| Crystal | Symmetry | Case | Functional | Remark | Result |
|---|---|---|---|---|---|
| elementary step CH3CH2OH* → CH3CH2O* + H* on EtCp-covered Mo(110) (2.3 EtCp nm⁻²) | - | slab area 1.75 × 10⁻¹⁴ cm² per cell | RPBE//rev-vdW-DF2 | - | reverse activation barrier from the separately adsorbed products 1.65 eV |
| C_O near the a-Al2O3/bixbyite In2O3(001) interface | - | depth into In2O3 (bixbyite) from interface 1: 6.2 Å | TASK | one site in one model; a metastable level in HSE06; a nearby site is lower; a lower state of another sort isn't counted; includes a wider rearrangement of the stack; an unsure charge correction; the same calculation in HSE06 missed its lab check | transition level above valence band of bixbyite In2O3 (+4/+3) 1.92 eV |
| gas-phase dissociation Sc(allyl)3 → Sc(allyl)2 + allyl | - | - | r2SCAN-D4//ωB97X-D3(BJ) | not checked against measurements | bond dissociation energy at 0 K 2.80 eV |
| reaction Mo(Cp)* + H* → Mo* + CpH* on Mo/N-terminated β-Mo2N(001) | - | - | harmonic transition-state theory on r2SCAN+rVV10//rev-vdW-DF2 | the same calculation in rev-vdW-DF2 missed its lab check on barriers; a lower minimum lies just before the saddle; only an estimate, as no saddle converged | log10 of the forward rate constant in s⁻¹ (200 °C, per site at unit coverages) -5.5; log10 of the forward rate constant in s⁻¹ (300 °C, per site at unit coverages) -2.3; log10 of the forward rate constant in s⁻¹ (400 °C, per site at unit coverages) -0.1 |
| clean Ge(100)-p(2×2) surface with asymmetric dimers | - | N atom (in C4H10N; bonded to 2 C, and to Ge of the surface) of the adsorbed product of the step SiH2(NEt2)2 → SiH2(NEt2)* + NEt2*, 0.78 nm⁻² coverage | r2SCAN on r2SCAN+rVV10 geometries | the product may have lower forms | Bader charge of N (ground state) -1.24 e; Bader charge of N (with the core hole, counting its charge) -1.19 e; adsorbate's gain of Bader electrons with the core hole (which overstates the charge transfer) 0.35 |
| BaTiO3 | P4mm | (100)-oriented surface, tetragonal perovskite structure, 15.9 Å slab, relaxed in the 1×1 cell, cut between atomic planes 1.99 Å apart, with Ti and O outermost on one side and Ba and O on the other, on the side cut with Ba and O outermost, for the Ba atom 0.05 Å below the outermost atom | r²SCAN | in r2SCAN the structure is unstable, or nearly so, even before it's strained; may depend on the slab's thickness | outward displacement from the bulk site -0.10 Å; lateral displacement from the bulk site 0.01 Å; Bader charge 1.56 e; shortest Ba-O distance 2.7 Å |
| monoclinic ZrO2 | - | complex formed by an Y dopant on a Zr site and a Ta dopant on a Zr site, charge +1, spin 1/2, about C1 symmetry, nucleus: O with 3 Zr at 2.06 to 2.16 Å, 2.69 Å from the atom with the most spin | PBEsol on HSE06 geometries | - | isotropic ¹⁷O hyperfine coupling a -2.64 MHz; axial ¹⁷O hyperfine coupling b (A∥ = a + 2b) -9.54 MHz; quadrupole coupling eQVzz/h of ¹⁷O -0.01 MHz; net spin on the atom (in its Voronoi cell) 0.060 electrons |
| elementary step CH3N(CH3)CH2C(CH3)O* + * → CH3CCH2N(CH3)CH3* + O* on Ni2Al3(10-11) with Al termination | - | - | harmonic transition-state theory on r2SCAN+rVV10//rev-vdW-DF2 | the same calculation in rev-vdW-DF2 missed its lab check on barriers; the barrier may be far too high, as the path may not begin at the reactant's lowest pose | log10 of the forward rate constant in s⁻¹ (200 °C) 3.8; log10 of the forward rate constant in s⁻¹ (300 °C) 5.5; log10 of the forward rate constant in s⁻¹ (400 °C) 6.7; log10 of the backward rate constant in s⁻¹ (300 °C, per site at unit coverages) -7.9; log10 of the reaction probability per collision from the gas (300 °C) 0.0 |
| α-quartz SiO2 | P3221 | S on O's site next to Zr on Si's site, charge -1, spin 1/2, about C1 symmetry, nucleus: Si with 4 O at 1.60 to 1.62 Å, 5.05 Å from the atom with the most spin | DD-PBE0 on HSE06 geometries | the isotropic part lacks core polarization | isotropic ²⁹Si hyperfine coupling a -8.02 MHz; axial ²⁹Si hyperfine coupling b (A∥ = a + 2b) -0.46 MHz |
| Al | Fm-3m | Ar trapped at a vacancy, Ar coordinated by 12 Al | r²SCAN | rough, from a coarse k-mesh | relaxation volume 16.8 Å³ |
| Si(100)-(2×1) with F-saturated dimers (1 F on each dimer Si) | - | one impact of a neutral 50 eV Ar atom, normal incidence, aimed at a point 0.1 Å from the middle of the widest gap between the top atoms, trajectory passing 1.89 Å from a Si atom 1.2 Å below the top and 0.15 Å from a Si atom 2.5 Å below the top, slab at 0 K, at peak force on the projectile | r²SCAN | not checked against measurements; one trajectory, not a mean | potential energy (relative to the slab at rest and the projectile far away) 24.22 eV |
| NbN | P-6m2 | Cd diffusion via vacancies, on the Nb sublattice, in a pair with one Nb vacancy | r²SCAN | not checked against measurements | solute-vacancy binding energy (positive if they attract) 0.69 eV |
| amorphous In-Ga-Zn-O (In:Ga:Zn = 2:1:1) | - | O atom (of a hydroxyl; neighbours In at 2.20 Å (which has 5 O), Zn at 2.27 Å (4 O), In at 2.49 Å (6 O); H at 0.977 Å; 0.98 Å from the defect) at interstitial H (charge +1; as a hydroxyl; nearest metals Zn at 2.6 Å, In at 2.6 Å, In at 2.6 Å, Zn at 3.0 Å and Ga at 3.0 Å), 1 eV broadening applied, energy calibrant: measured ZnO peak | LAK with a full core hole on r2SCAN geometries | not checked against measurements; a learned potential made the glass | peak cross-section of the O K-edge absorption (1st of 2 peaks) 1.31 Mb; peak cross-section of the O K-edge absorption (2nd of 2 peaks) 1.01 Mb |
| the product complex of the gas-phase protolysis WH3F3 + H2 → WH4F2 + HF | - | singlet | ωB97X-D3(BJ) (ωB97X-V for some structures) | - | entropy at 298 K and 1 bar relative to the separated reactants -117.7 J/(mol K) |
| the gas-phase ligand exchange WO(CH3)2F2 + Al(CH3)3 → WO(CH3)3F + Al(CH3)2F | - | - | transition-state theory with Eckart tunneling on ωB97M-V//ωB97X-D3(BJ) | not checked against measurements; in ωB97M-V at 300 °C it's limited by collisions, so only an upper bound; overstated, as the saddle lies below the reactants | log10 of the rate constant in cm³ molecule⁻¹ s⁻¹ (100 °C, high-pressure limit) -9.5; log10 of the rate constant in cm³ molecule⁻¹ s⁻¹ (200 °C, high-pressure limit) -9.5; log10 of the rate constant in cm³ molecule⁻¹ s⁻¹ (300 °C, high-pressure limit) -9.6; log10 of the rate constant in cm³ molecule⁻¹ s⁻¹ (400 °C, high-pressure limit) -10.1 |
| elementary step Si3H8* → SiH3SiHSiH3* + H* on CoSi2(111) (Si termination) with N,N'-diisopropylacetamidinate pre-adsorbed at 1.3 per nm² | - | 1.49 nm² cell, iPr-amd: N,N'-diisopropylacetamidinate | harmonic transition-state theory on optB88-vdW//rev-vdW-DF2 | the same calculation in rev-vdW-DF2 missed its lab check on clean surfaces' barriers | log10 of the forward rate constant in s⁻¹ (200 °C) 4.2; log10 of the forward rate constant in s⁻¹ (300 °C) 5.5; log10 of the forward rate constant in s⁻¹ (400 °C) 6.4; log10 of the reaction probability per collision from the gas (300 °C, if the layer doesn't block it) -6.5 |
| Cu(hfac)(cod)* → Cu(cyclo[CCH2CH2CHCHCH2CH2CH])(hfac)* + H* on the Al-terminated θ-CuAl2(001) surface with 3.8 CH3 nm⁻² preadsorbed | - | 1.83 nm² cell, cod: 1,5-cyclooctadiene, hfac: hexafluoroacetylacetonate | harmonic transition-state theory on rev-vdW-DF2 | this method missed its lab check on clean surfaces' barriers; the surface itself rearranges; the search may have missed a lower arrangement of the layer; the barrier may be too low, as DFT didn't follow the whole path; may be too fast, as any rise to the separated fragments isn't counted | log10 of the reaction probability per collision from the gas (300 °C, if the layer doesn't block it) 0.0 |
| AlAs (space group F-43m) doped with Si to 1.4×10²¹ cm⁻³ (6.25% substitution of As) | - | periodically repeated neutral dopants, lattice constants fixed at the undoped r2SCAN values, no SOC | HSE06 on r2SCAN geometries | not checked against measurements | number of free holes per dopant 1; calculated band gap of the undoped host 2.085 eV |
| GaN | - | Re dopant on a Ga site, charge +2, spin 1, about C3v symmetry, nucleus: N with 4 Ga at 1.93 to 1.96 Å, 4.95 Å from the atom with the most spin, mean of 3 alike | DD-PBE0 on HSE06 geometries | - | isotropic ¹⁴N hyperfine coupling a 0.67 MHz; axial ¹⁴N hyperfine coupling b (A∥ = a + 2b) 0.15 MHz; quadrupole coupling eQVzz/h of ¹⁴N 0.34 MHz; net spin on the atom (in its Voronoi cell) 0.004 electrons |
| the aqueous cleavage of the Al-O bond of Al(OH)2(H2O)-OSi(OH)3 (a cluster model of a silicate of Al) by HCl | - | 3 further explicit waters, etchant at 1 mol/L, its parts already together, a path on which the metal first binds the new group | DLPNO-CCSD(T)/CBS//B3LYP-D4 plus ωB97M-V/SMD solvation | this method missed its lab check; the metal has fewer neighbors than in many solids, so may react far more easily than its film; the metal may hold too few waters; ωB97M-V's barriers on metals are below measured ones; forms with a further bridge, which can be much lower, were left out | Gibbs energy barrier at 25 °C (largest rise from the reactants or any minimum reached first) 61.6 kJ/mol; log10 of the Eyring rate per bond in s⁻¹ (25 °C, 1 mol/L of preassociated etchant) 2.0 |
| BN | F-43m | complex formed by interstitial H and a C dopant on a B site, charge -1, spin 1/2, about Cs symmetry, nucleus: B with 4 N at 1.48 to 1.58 Å, 2.8 Å from the atom with the most spin, mean of 2 alike | DD-PBE0 on HSE06 geometries | this charge is never the stable one | isotropic ¹¹B hyperfine coupling a -8.59 MHz; axial ¹¹B hyperfine coupling b (A∥ = a + 2b) 1.45 MHz; quadrupole coupling eQVzz/h of ¹¹B -0.90 MHz; net spin on the atom (in its Voronoi cell) 0.008 electrons |
| interstitial H in amorphous Sn-Zn-O with an Sn/Zn atomic ratio of 1/1 | - | - | DD-PBE0 | a learned potential made the glass; not checked against measurements | standard deviation over sites of the transition level (+1/-1, counting only the hydride at -1) 0.18 eV |
| bare (100) facet of CaO | - | reaction Ca* + 2 Htfac(g) → Ca vacancy holding 2 H + Ca(tfac)2(g) (tfac = trifluoroacetylacetonate) at a top Ca atom (originally bonded to 5 O), periodic surface cell, 1.37 nm² in area | r2SCAN+rVV10 | this method missed its lab check on which materials etch | overall reaction energy per atom removed -0.74 eV |
| coherently strained Al0.25Ga0.75N on GaN(0001) | - | N atom (bonded to 4 Ga at 1.91 to 1.96 Å; 3.2 Å from the defect's centre; 1.6 Å into the GaN from the interface at the Ga face (0001) of GaN) at an N vacancy with added O (charge +1; 1.6 Å into the GaN from the interface at the Ga face (0001) of GaN) in a stack | HSE06 ΔSCF | atoms' shifts narrowly missed their lab check; one small model of the interface; the alloy is an ordered stand-in | core-level N 1s binding-energy shift (relative to the mean line inside the GaN without the defect) 0.53 eV |